rutile MoO2 (space group P42/mnm), P = 5 GPa, initial space group P-421m by DFT (PBE) => density 6.228 g/cm³, mean distance to the nearest neighbour 1.996 Å, shortest distance from Mo to another atom 1.996 Å; vs measured: MoO2 (tugarinovite, P21/c) at ambient pressure: density = 6.46 g/cm³
Tl2SbBi (space group P-4m2) by DFT (LDA) => density 8.270 g/cm³, mean distance to the nearest neighbour 2.876 Å, lattice constant a 4.719 Å, lattice constant c 6.669 Å, mean distance from the Tl site to its 4 nearest neighbours 2.889 Å
VMoSe3Te (space group P3m1) by rev-vdW-DF2 => density 6.625 g/cm³, mean distance to the nearest neighbour 2.553 Å, lattice constant a 3.377 Å, lattice constant c 12.98 Å, mean distance from the V site to its 6 nearest neighbours 2.507 Å
NaLiGa2Te4 (space group I-42m) by DFT (PBEsol) => density 4.481 g/cm³, mean distance to the nearest neighbour 2.698 Å
ZrTaSiGe (space group Pm) by DFT (PBEsol) => density 9.305 g/cm³, mean distance to the nearest neighbour 2.586 Å, lattice constant a 5.184 Å, lattice constant b 3.821 Å, lattice constant c 6.721 Å, β of the conventional cell 91.27 °
Au6GaAlH12 (space group R-3m) by DFT (PBEsol) => density 8.113 g/cm³, mean distance to the nearest neighbour 1.839 Å, lattice constant a 6.715 Å, lattice constant c 20.29 Å, mean distance from the H site to its first shell of neighbours 1.670 Å
W4Ti (space group R-3m) by DFT (PBEsol) => density 16.70 g/cm³, mean distance to the nearest neighbour 2.707 Å, lattice constant a 4.442 Å, lattice constant c 13.68 Å, mean distance from the Ti site to its 8 nearest neighbours 2.740 Å
CsLiWO4 (space group F-43m) by DFT (PBE) => density 4.117 g/cm³, mean distance to the nearest neighbour 2.059 Å, lattice constant a 8.552 Å, mean distance from the W site to its 4 nearest neighbours 1.789 Å